Bi2SSe2 [R-3m, rhombohedral], two-dimensional crystal, 2 layers thick by r²SCAN+rVV10 => conduction band minimum below the vacuum level 5.1 eV
In2Al3SbAs4 [P1, triclinic] by HSE06@PBE => computed largest E_g near the Fermi energy 0.704 eV, computed highest occupied to lowest unoccupied eigenvalue gap 0.704 eV
tetragonal tungsten silicide(110) surface, 13.6-Å-thick slab by DFT-PBEsol => near-Fermi-level density of states (DOS, window half-width ≈ 0.2 eV) 0.442 states/eV per atom
SrCa2F6 [P-3m1] by PET-MAD-S 1.6 (machine-learned potential) => formation energy -4.3 eV/atom
Mg2PCl [P-6m2], (11-20) surface, 11.2 Å film by DFT-PBEsol => surface energy 0.3 J/m^2
SiGe5N8 [Pm] by PBE+D3(BJ) (remark: doubtful: it includes the strain energy of another functional's geometry) => enthalpy of mixing ΔH_mix from the P63/m end members Si3N4 and Ge3N4 10.84 meV/atom
elemental rhodium, (111) slab, ~9 Å thick by SCAN => near-Fermi-level density of states (DOS, window half-width ≈ 0.2 eV) 1.475 states/eV per atom
hexagonal close-packed aluminum, substitutional bismuth, on 1 of 48 sublattice sites by DFT-PBEsol => substitution energy 1.3 eV
cadmium silicon diarsenide(11-20) surface [R3m, rhombohedral], 6.1-Å-thick slab by DFT-PBEsol => near-Fermi-level density of states (DOS, window half-width ≈ 0.2 eV) 0.578 states/eV per atom
Sc2Pt3Si2(010) surface [Pbam, orthorhombic], 13.0-Å-thick slab by DFT-PBEsol => surface energy 2.0 J/m^2
ScVGe4(110) surface [F222, orthorhombic], 4.3-Å-thick slab by DFT (LDA) => near-Fermi-level density of states (DOS, window half-width ≈ 0.2 eV) 0.630 states/eV per atom
Ca6N2AsP [Pmn2_1, orthorhombic] by mBJ => electron effective mass 0.53 m_e